Calculated properties

Within r²SCAN, InAl2As2Sb (I-4m2) is found to have a unit-cell parameter a of 4.230 Å and a unit-cell parameter c of 17.97 Å. The (11-20) surface of ScAuGa (P63/mmc) (4.4 Å film) was studied in LDA (remark: doubtful: it includes the strain energy of another functional's geometry), where its surface energy γ equals 1.7 J m-2. Within r²SCAN, NiTa8 (I4/mmm) is found to have a calculated energy band gap of 0.0 eV. The neutral point defect V_{Hf} (11-fold site) in Hf6NbSn2 (P31m) (27 atoms per supercell) was studied in MVS, where its D(E) averaged from about 0.4 eV below to about 0.4 eV above EF equals 0.632 states/eV per atom. Cs3PS2Se (Cm) was studied in HSE06, where its volume equals 37 A^3/atom. ordered BaTa0.5Nb0.5O3 (Fm-3m) was studied in PBEsol+DMFT, where its largest screened d-shell local moment in the paramagnetic phase equals 0.376 μ_B and its highest instantaneous on-site magnetic moment of the d electrons equals 1.585 μ_B. The neutral point defect V_{Se} (site 3 of 4) in a sheet of Nb3Se8W (36-atom supercell, referenced to the pure elements) was studied in PET-OMat-S (machine-learned potential), where its defect formation energy equals 2.5 eV. Within PBEsol, a neutral Ge-on-Co antisite (5-fold site) in Y2Co3AlGe4 (P-4m2) (30-atom cell) is found to have a mean outward NN displacement Δr around the defect of 0.155 Å and a max. displacement of host atoms of 0.565 Å. An ultrathin sheet of ordered PtSe1.5Te0.5 (P2/m) (2-layer) was studied in BEEF-vdW, where its work function Φ equals 5.1 eV. Within MVS, the neutral point defect S_{Se} in Ba2S2Se2Ta (I4/mmm) (35 atoms per supercell) is found to have a D(E) averaged from about 0.4 eV below to about 0.4 eV above EF of 0.366 states/eV per atom. Within WC, an ultrathin sheet of MoNbS6Ti (remark: doubtful: it includes the strain energy of another functional's geometry) is found to have a mixing energy relative to isostructural Ti2MoS6 and Nb2MoS6 sheets of 12.13 meV/atom. Within vdW-DF-C09, Mo2VSe6 (Cm) (remark: doubtful: it includes the strain energy of another functional's geometry) is found to have a formation energy per atom of -0.7 eV/atom. Within r²SCAN+D3(BJ)-ATM, the neutral point defect Ca_{i} in Ag4Al5Ca2 (Fmmm) (33 atoms per supercell) is found to have a D(E) averaged from about 0.4 eV below to about 0.4 eV above EF of 0.317 states/eV per atom. The (110) surface of NbTaVW (F-43m) (6.7 Å thick layer) was studied in r²SCAN, where its D(E) averaged from about 0.2 eV below to about 0.2 eV above EF equals 1.251 states/eV per atom. The neutral point defect Sr_{i} in Ge2MnNiSr (I-4m2) (25-atom supercell, referenced to the pure elements) was studied in MACE-MPA-0 (machine-learned potential), where its defect formation energy equals 4.3 eV. Within PBEsol, the (0001) surface of hcp hafnium metal (7.5 Å thick layer) is found to have a surface energy γ of 2.0 J m-2. Within PBEsol, Br6In2Pb (R3) is found to have a calculated maximum gap around the Fermi energy of 1.725 eV and a calculated electronic gap between occupied and empty levels of 1.725 eV. Within PET-OMat-S (machine-learned potential), Ag3Co4Ni (Cmmm) is found to have a bulk modulus B0 of 139 GPa. Al3La2Pt4Sn (P-4m2) was studied in r²SCAN, where its D(E) averaged from about 0.4 eV below to about 0.4 eV above EF equals 0.543 states/eV per atom. Within r²SCAN, a neutral F interstitial in AcHgO6I (P312) (27-atom cell) is found to have a max. displacement of host atoms of 0.303 Å. Hg substituting for Al (8-fold site) in NbRh2Al3 (P4/mmm) (1 in 12) was studied in r²SCAN, where its unit-cell parameter a equals 2.976 Å, its unit-cell parameter c equals 9.962 Å, its mean distance between the dopant and its 8 nearest neighbours equals 2.684 Å and its ΔV/V (per-atom volumes) equals 2.438 %. Mg2RaS3 (Immm) was studied in HLE16, where its hole effective mass (harmonic mean over directions) equals 0.681 m0. The (10-11) surface of IrRh4 (R-3m) (9.3 Å thick layer) was studied in PBEsol, where its work function Φ equals 5.0 eV. The point defect Pt_{Ir} (next to 12 Ir) in Ir7Ru (Fm-3m) (substituted fraction x = 1/28) was studied in OFR2, where its D(E) averaged from about 0.4 eV below to about 0.4 eV above EF equals 0.963 states/eV per atom.